Simulation summary

## Ge(001)-(2×1) with no spectator adsorbates around the reaction site, reaction CH2* → CH* + H* (decomposition of an adsorbed fragment; the group's H moves to a surface Ge atom that is two bonds from its site) bridging the two atoms of one dimer (Ge and Ge), surface cell area 2.56 nm²
rev-vdW-DF2//r2SCAN+rVV10 results
remark: r2SCAN+rVV10 missed its lab check on barriers; other bonds change too; the surface rearranged as it relaxed
activation barrier (from the start of the path): 2.43 eV
reverse barrier: 0.83 eV

## Si(001)-(2×1) with SB steps having rebonded edges and H passivation away from the reaction site, reaction Br* + H* → HBr(g) (recombinative desorption) at the two atoms of the upper terrace's last dimer (Si-Br and Ge-H), surface cell area 4.73 nm²
HSE06-D3(BJ)//r2SCAN+rVV10 with a CCSD(T) cluster correction results
remark: r2SCAN+rVV10 missed its lab check on barriers; a lower path may exist; no saddle was found
activation barrier: 2.67 eV

## α-cristobalite SiO₂ (101) slab, NH₂ coverage 4.9 nm⁻², etch step (*O)SiF3 + HF(g) + HF(g) → *OH + HF(g) + SiF4(g) (HF breaking the last Si-O back bond, with a second HF as the proton's relay; once the site has reacted with 2 HF), 1.63 nm² supercell
HSE06-D3(BJ)//r2SCAN+rVV10 results
remark: r2SCAN+rVV10 missed its lab check on barriers; a higher saddle may lie on the way; a lower path may exist; a proton is already shared or passed in the adsorbed state; other bonds change too; the surface is metastable, as it has a lower form
activation barrier (from the adsorbed state): 2.00 eV

## NH₂/NH-terminated a-Si₃N₄ (4.3 NH₂ nm⁻², 4.3 NH nm⁻²), etch step (*N)SiF3 + HCl(g) → *NH + SiClF3(g) (HCl breaking the last Si-N back bond; once the site has reacted with 2 HF), scission of the 1.67 Å bond at the Si with starting bonds Si-F 1.58, 1.58, 1.58 Å and Si-N 1.67 Å, in-plane cell area 1.16 nm²
r2SCAN+rVV10 results
remark: this method missed its lab check on barriers; a higher saddle may lie on the way; a proton is already shared or passed in the adsorbed state; its edge-sharing tetrahedra may be unusually reactive; one patch of a glass that a learned potential made; one site of one small amorphous model; the surface is metastable, as it has a lower form
activation barrier (from the adsorbed state): 1.42 eV
overall barrier (largest rise from any state to a later one, desorption included): 1.51 eV

## a-SiO₂ (1 OH per 6 Si, Si₃₆O₇₅H₆ supercell), reaction Si-OH + HBr → Si-Br + H2O of one molecule with one Si-OH bond, bond with the minimum transition-state energy among those sampled
r2SCAN+rVV10 results
remark: barely checked against measurements; the glass is a bond-switching model; probably about 0.2 eV too low, to judge by coupled cluster on molecules
activation barrier (from the molecule's lowest state beside the bond): 0.78 eV

## pristine Ta(110) surface, reaction OMe* + H* → MeOH (ligand's removal by adsorbed hydrogen; following MeOH → OMe* + H*), surface cell area 1.23 nm²
rev-vdW-DF2//r2SCAN+rVV10 results
remark: not checked against measurements
activation barrier: 2.45 eV
reverse barrier (from the adsorbed products): 0.07 eV
overall barrier (largest rise from any state to a later one, desorption included): 3.27 eV

## GaN(101̄0) surface, no adsorbates or surface termination groups, reaction NH3 → NH2* + H* (dissociative adsorption), surface cell area 0.99 nm²
r2SCAN+rVV10 results
remark: this method missed its lab check on barriers
activation barrier (from the adsorbed state): 0.20 eV
transition-state energy (relative to the separated reactants): -1.44 eV
reverse barrier: 0.23 eV

## hydrogen-terminated silicon (110) with one Si-H bond per top-layer atom, etch step (*Si)(*SiH)SiCl2 + HCl(g) → (*Si)SiCl3 + *SiH2 (HCl breaking the Si-Si chain bond; once the site has reacted with 1 HCl), 1.25 nm² supercell
r2SCAN+rVV10 results
remark: this method missed its lab check on barriers
activation barrier (from the adsorbed state): 1.64 eV

## pristine Ir(111) surface, reaction F* + SiMe3* → SiMe3F (ligand's removal by a reducing agent's fragment; following SiMe3F → SiMe3* + F*; the grafted Si is bonded to one Ir of the surface), surface cell area 1.02 nm²
r2SCAN+rVV10 results
remark: not checked against measurements
activation barrier: 0.55 eV

## amorphous Al₂O₃ with 7.2×10¹⁴ F atoms/cm², ligand transfer F* + B(CH3)3 → CH3* + BF(CH3)2, which hands CH3 to a top Al atom (originally bonded to 2 O and 2 F), surface unit cell of 1.11 nm²
RPBE//r2SCAN+rVV10 results
remark: r2SCAN+rVV10 missed its lab check on barriers; one patch of a glass that a learned potential made; the surface is metastable, as it has a lower form
activation barrier (from the adsorbed state): 0.62 eV
transition-state energy (relative to the separated reactants): 0.92 eV
reverse barrier (from the adsorbed products): 0.25 eV

## amorphous silicon oxycarbide with 9% C and no H (modelled as Si42C10O64), reaction Si-C + HCl → Si-Cl + H-C of one molecule with one Si-C bond, at the bond with the lowest transition state found
r2SCAN+rVV10 results
remark: barely checked against measurements; the glass is a bond-switching model; probably about 0.2 eV too low, to judge by coupled cluster on molecules
activation barrier (from the molecule's lowest state beside the bond): 1.45 eV

## otherwise H-covered diamond(001)-2×1, reaction H(g) + SiH2Cl* → SiH2* + HCl(g) (abstraction by a radical) at a surface C atom, a neighbouring C bears H, 1.01 nm² cell
RPBE//r2SCAN+rVV10 results
remark: r2SCAN+rVV10 missed its lab check on barriers
activation barrier (from the adsorbed state): 0.34 eV
transition-state energy (relative to the separated reactants): 0.43 eV
reverse barrier (from the adsorbed products): 0.42 eV
overall barrier (largest rise from any state to a later one, desorption included): 0.43 eV

## clean (111) surface of aluminum, etch step CH3F(g) → CH3 (on 1 Al) + F (on 1 Al) (CH3F breaking its C-F bond), surface unit cell of 1.10 nm²
r2SCAN+rVV10 results
remark: not checked against measurements
activation barrier (from the adsorbed state): 0.61 eV
transition-state energy (relative to the separated reactants): 0.41 eV
reverse barrier: 2.47 eV
overall barrier (largest rise from any state to a later one): 0.61 eV

## HfO₂(1̄11) (monoclinic, fluorinated surface, 18.3 F/nm²), ligand transfer F* + TiCl4 → Cl* + TiFCl3, which hands Cl to a top Hf atom (originally bonded to 5 F and 3 O; already with 2 Cl in place of as many F; already 2.8 Å from its original site), surface unit cell of 1.31 nm²
r2SCAN+rVV10 results
remark: this method missed its lab check on barriers; a higher saddle may lie on the way; a ligand has nearly transferred in the adsorbed state; a lower path may exist; the barrier may be largely the molecule's release from another site; the starting surface has a lower form; the surface is metastable, as it has a lower form
activation barrier (from the adsorbed state): 1.54 eV

## 3C-SiC(001)-2×1, otherwise covered with H, reaction C2H5* → H* + C2H4(g) (β-hydride elimination; the group's β H atom goes to the Si atom that bore the alkyl) at the two atoms of one dimer (Si-C2H5 and Si-H), surface cell area 1.52 nm²
r2SCAN+rVV10 results
remark: not checked against measurements; a lower path may exist; other bonds change too
activation barrier: 3.61 eV
reverse barrier (from the adsorbed products): 0.76 eV

## Zr₂Al₂O₇ glass, reaction Zr-O + NH3 → Zr-NH2 + H-O of one molecule with one Zr-O bond, bond with the minimum transition-state energy among those sampled
PBE0-D3(BJ) on r2SCAN+rVV10 geometries results
remark: barely checked against measurements; a learned potential made the glass; probably about 0.2 eV too low, to judge by coupled cluster on molecules; the search is unsure in glasses with a metal; the attacked bond doesn't fully break
activation barrier (from the molecule's lowest state beside the bond): 1.24 eV

## hydroxylated β-Ga₂O₃(010) with 5.8 terminal and 5.8 bridging OH/nm², reaction OH* + H2O2 → OOH* + H2O (surface group's replacement), surface cell area 1.37 nm²
RPBE//r2SCAN+rVV10 results
remark: not checked against measurements
activation barrier (from the adsorbed state): 0.41 eV
transition-state energy (relative to the separated reactants): 0.09 eV
reverse barrier (from the adsorbed products): 0.17 eV

## clean (111) face of Y₂O₃ in the bixbyite structure, etch step CH3Cl(g) → CH3 (on 1 O) + Cl (on 3 Y) (CH3Cl breaking its C-Cl bond), 1.94 nm² supercell
rev-vdW-DF2//r2SCAN+rVV10 results
remark: not checked against measurements; a lower path may exist
activation barrier (from the adsorbed state): 1.31 eV
transition-state energy (relative to the separated reactants): 0.48 eV
reverse barrier: 3.43 eV

## Hf₂Si₂O₅N₂ glass, reaction Si-N + H2 → Si-H + H-N of one molecule with one Si-N bond, bond with the minimum transition-state energy among those sampled
PBE0-D3(BJ) on r2SCAN+rVV10 geometries results
remark: barely checked against measurements; a learned potential made the glass; probably about 0.2 eV too low, to judge by coupled cluster on molecules; the search is unsure in glasses with a metal; the attacked bond doesn't fully break; a higher saddle may lie on the way
activation barrier (from the molecule's lowest state beside the bond): 1.22 eV

## otherwise pristine InAs(001)-(2×4)β2, reaction AsH3(g) + CH3* → AsH2* + CH4(g) (exchange with a surface group; the molecule's H atom bonds to the surface group's C atom, and the rest of the molecule stays on the surface) at a surface In atom at the trench's edge, H on an adjacent As, 2.96 nm² surface cell
RPBE//r2SCAN+rVV10 results
remark: not checked against measurements
activation barrier (from the adsorbed state): 1.11 eV
transition-state energy (relative to the separated reactants): 1.14 eV
reverse barrier (from the adsorbed products): 1.62 eV
overall barrier (largest rise from any state to a later one, desorption included): 1.14 eV

## amorphous La2Hf2O7, reaction Hf-O + NH3 → Hf-NH2 + H-O of one molecule with one Hf-O bond, at one 2.02 Å bond picked as typical, with the attacked Hf bonded to 6 O, and the leaving O to 2 Hf and 1 La at angles of 104° and 138° to the bond
PBE0-D3(BJ) on r2SCAN+rVV10 geometries results
remark: barely checked against measurements; a learned potential made the glass; other bonds change too; probably about 0.2 eV too low, to judge by coupled cluster on molecules; the search is unsure in glasses with a metal; includes the molecule's move from another atom, where it may react more easily; the attacked bond doesn't fully break
activation barrier (from the molecule's lowest state beside the bond): 1.20 eV

## clean wurtzite ZnO(101̄0) surface, etch step SF4(g) → F (on 2 Zn) + SF3 (on 1 O) (SF4 breaking its S-F bond), 1.34 nm² supercell
rev-vdW-DF2//r2SCAN+rVV10 results
remark: not checked against measurements; a barrierless path may exist; the path starts from an adduct; the saddle covers only a later part of the step
activation barrier (from the adsorbed state): 0.10 eV
transition-state energy (relative to the separated reactants): -1.22 eV

## α-AlF₃(011̄2) at the hexacoordinated surface site, ligand transfer F* + AlCl(CH3)2 → CH3* + AlFCl(CH3), which hands CH3 to a top Al atom (originally bonded to 6 F; already with 1 CH3 in place of as many F), surface unit cell of 1.92 nm²
RPBE//r2SCAN+rVV10 results
remark: r2SCAN+rVV10 missed its lab check on barriers; a lower path may exist
activation barrier (from the adsorbed state): 2.11 eV
transition-state energy (relative to the separated reactants): 1.22 eV
reverse barrier (from the adsorbed products): 0.50 eV

## clean InP(110), reaction H2Se(g) → SeH* + H* (dissociative adsorption; SeH goes to the In atom and H to the P atom) at two bonded surface atoms (bare In and bare P), 1.47 nm² cell
ωB97M-V//r2SCAN+rVV10 results
remark: r2SCAN+rVV10 missed its lab check on barriers
activation barrier (from the adsorbed state): 0.84 eV
transition-state energy (relative to the separated reactants): 0.07 eV
reverse barrier: 1.48 eV

## hydroxylated rutile SnO₂(110) with 4.7 terminal OH and 4.7 μ-OH per nm², reaction O-H* + SnBr4 → O-SnBr3* + HBr (first ligand exchange), surface cell area 1.29 nm²
HSE06-D3(BJ)//r2SCAN+rVV10 results
remark: r2SCAN+rVV10 missed its lab check on barriers; a lower path may exist; sensitive to the slab's thickness
activation barrier (from the adsorbed state): 1.23 eV
transition-state energy (relative to the separated reactants): 0.37 eV
reverse barrier (from the adsorbed products): 0.74 eV
overall barrier (largest rise from any state to a later one, desorption included): 1.23 eV

## (011̄2) InF₃, ligand transfer F* + AlCl(CH3)2 → CH3* + AlFCl(CH3), which hands CH3 to a top In atom (originally bonded to 6 F; already with 2 CH3 in place of as many F), surface unit cell of 1.17 nm²
HSE06-D3(BJ)//r2SCAN+rVV10 results
remark: r2SCAN+rVV10 missed its lab check on barriers; a higher saddle may lie on the way; a lower path may exist; other bonds change too; the barrier may be largely the molecule's release from another site
activation barrier (from the adsorbed state): 1.96 eV
transition-state energy (relative to the separated reactants): -0.64 eV
reverse barrier (from the adsorbed products): 2.35 eV
overall barrier (largest rise from any state to a later one, desorption included): 2.84 eV

## (100) LiF, ligand transfer F* + TaCl5 → Cl* + TaFCl4, which hands Cl to a top Li atom (originally bonded to 5 F), surface unit cell of 1.18 nm²
r2SCAN+rVV10 results
remark: this method missed its lab check on barriers; a higher saddle may lie on the way; a lower path may exist; the saddle may be that of another motion
activation barrier (from the adsorbed state): 0.86 eV
transition-state energy (relative to the separated reactants): -0.54 eV
reverse barrier (from the adsorbed products): 0.66 eV
overall barrier (largest rise from any state to a later one, desorption included): 1.38 eV

## bare hexagonal La₂O₃(0001), etch step SF4(g) → F (on 3 La) + SF3 (on 2 La and 1 O), with the surface's La-O formed (SF4 breaking its S-F bond), 1.20 nm² supercell
r2SCAN+rVV10 results
remark: not checked against measurements; no saddle was found; the path starts from an adduct; the saddle covers only a later part of the step
activation barrier (from the start of the path): 0.00 eV

## H-covered AlN(0001)-2×2 with N adatoms, reaction Ga(C2H5)3(g) + H* → Ga(C2H5)2* + C2H6(g) (exchange with a surface group; the molecule's C atom bonds to the surface group's H atom, and the rest of the molecule stays on the surface) at a surface N adatom, 1.00 nm² cell
HSE06-D3(BJ)//r2SCAN+rVV10 results
remark: not checked against measurements; a higher saddle may lie on the way; a lower path may exist; the saddle covers only a later part of the step
activation barrier (from the start of the path): 1.47 eV
transition-state energy (relative to the separated reactants): -1.14 eV

## amorphous Si₂N₂O surface with 1.7 NH₂/nm², 3.4 OH/nm² and 3.4 NH/nm², etch step (*N)(*O)2Si(NH2) + HF(g) + NH3(g) → (*N)(*O)SiF(NH2) + *OH + NH3(g) (HF breaking the Si-O back bond, with NH3 as the proton's relay), fourfold-coordinated Si, initially 1.63/1.64 Å from its O neighbors and 1.71/1.72 Å from its N neighbors, 1.63 Å bond dissociates, 1.18 nm² simulation cell
HSE06-D3(BJ)//r2SCAN+rVV10 results
remark: r2SCAN+rVV10 missed its lab check on barriers; a higher saddle may lie on the way; a proton is already shared or passed in the adsorbed state; its edge-sharing tetrahedra may be unusually reactive; one patch of a glass that a learned potential made; one site of one small amorphous model; other bonds change too; the saddle covers only a later part of the step; the surface is metastable, as it has a lower form
activation barrier (from the adsorbed state): 1.16 eV

## ZrO₂(1̄11) (monoclinic, fluorinated surface, 18.0 F/nm²), ligand transfer F* + Ga(CH3)3 → CH3* + GaF(CH3)2, which hands CH3 to a top Zr atom (originally bonded to 5 F and 3 O), surface unit cell of 1.33 nm²
RPBE//r2SCAN+rVV10 results
remark: r2SCAN+rVV10 missed its lab check on barriers; a lower path may exist; the starting site has a lower form; the surface is metastable, as it has a lower form
activation barrier (from the adsorbed state): 0.87 eV
transition-state energy (relative to the separated reactants): 1.14 eV
reverse barrier (from the adsorbed products): 0.57 eV

## clean germanium-terminated silicon (001) surface, 2×1, reaction Sn (second layer) + Ge (top layer) → Sn (top layer) + Ge (second layer) (direct exchange between the top two layers; the two bonded atoms swap places directly, with no adatom or vacancy to help), surface cell area 2.36 nm²
rev-vdW-DF2//r2SCAN+rVV10 results
remark: not checked against measurements; a bare dimer is flat rather than buckled in some state; its electronic state is in doubt; may be too high, as neighbouring dimers tilt alike at a saddle
activation barrier (largest rise from a minimum to a saddle): 0.99 eV
reverse barrier (largest rise from a minimum to a saddle): 1.23 eV